| formula | symmetry | case | method | change in net magnetic moment per vacancy [Bohr magnetons] |
|---|---|---|---|---|
| orthorhombic Pt11Ge6 | Amm2 | neutral V(Pt) | r2SCAN | 0.00 |